When RaTcI6 (No. 166) is calculated with r2SCAN meta-GGA, the μ_0M (r2SCAN) is 0.00 T.

When FeOsCl8 (No. 71) is calculated with r2SCAN meta-GGA, the μ_0M (r2SCAN) is 0.00 T.

We ran r2SCAN meta-GGA on hexagonal FeInO3 and found that its μ_0M (r2SCAN) is 0.00 T.

When LiMnWCl6 (No. 149) is calculated with r2SCAN meta-GGA, the μ_0M (r2SCAN) is 0.12 T.

We ran r2SCAN meta-GGA on MnUO4 (No. 74) and found that its μ_0M (r2SCAN) is 0.75 T and its self-consistent r2SCAN energy-product limit is 111 kJ/m³.

When KCa3OsO6 (No. 167) is calculated with r2SCAN meta-GGA, the μ_0M (r2SCAN) is 0.00 T.

We ran r2SCAN meta-GGA on BiFeO3 (No. 99) and found that its μ_0M (r2SCAN) is 0.00 T.

When RbMnCl3 (No. 194) is calculated with r2SCAN meta-GGA, the μ_0M (r2SCAN) is 0.00 T.

When hexagonal MnSb is calculated with r2SCAN meta-GGA, the μ_0M (r2SCAN) is 1.00 T.

We ran r2SCAN meta-GGA on MnOsF7 (No. 156) and found that its μ_0M (r2SCAN) is 0.16 T.

When FeTcF7 (No. 2) is calculated with r2SCAN meta-GGA, the μ_0M (r2SCAN) is 0.00 T.

We ran r2SCAN meta-GGA on CrOBr (Pmmn) and found that its μ_0M (r2SCAN) is 0.64 T.

We ran r2SCAN meta-GGA on Cd2MnI6 (No. 162) and found that its μ_0M (r2SCAN) is 0.00 T.

When γ-LiFeO2 (No. 141) is calculated with r2SCAN meta-GGA, the μ_0M (r2SCAN) is 0.00 T.

We ran r2SCAN meta-GGA on CrMoCl4F2 (No. 83) and found that its μ_0M (r2SCAN) is 0.00 T.

We ran r2SCAN meta-GGA on antiperovskite MgCo3C (Pm-3m) and found that its μ_0M (r2SCAN) is 0.00 T.